ScGa3O6 (P-3m1) by HSEsol -> calculated E_g^dir 3.693 eV
rhombohedral Al4C3 (R-3m), ε = +3% along [0001], all other strain components zero by LDA -> calculated E_g^dir 1.981 eV
MoW2Se6, sheet by HSE06@PBE -> calculated E_g^dir 2.088 eV
AlB5N6 (R3), 2 GPa by HSE06@PBE -> calculated E_g^dir 7.041 eV
trigonal Ge2Sb2Te5 by GW (G₀W₀@PBE) -> calculated E_g^dir 0.537 eV [experiment: optical gap = 0.5 eV (hexagonal)]
CdHgSe2 (P-4m2), (001) biaxial strain, ε_∥ = +1%, ε_⊥ = 0 by PBEsol0 -> calculated E_g^dir 0.303 eV
cubic RbCdCl3 (Pm-3m) by r2SCAN0 -> calculated E_g^dir 4.959 eV
PbCdSe2 (P-6m2) by r2SCAN+rVV10 (remark: doubtful: the gap is so narrow that the bands may be crossed or inverted) -> calculated E_g^dir 0.359 eV
Mg2LaTaO6 (R-3), (0001) biaxial strain, ε_∥ = +2%, ε_⊥ = 0 by optB88-vdW -> calculated E_g^dir 4.120 eV
InAsO4 (Cmmm) by WC (remark: doubtful: the gap is so narrow that the bands may be crossed or inverted) -> calculated E_g^dir 0.101 eV
HfWO5 (Pmn21), (010) biaxial strain, ε = -0.5% by PBE -> calculated E_g^dir 0.840 eV
CdSiP2 (I-42d) by HSEsol -> calculated E_g^dir 1.913 eV [experiment: smallest direct gap = 2.71 eV (300 K, reflectance spectra)]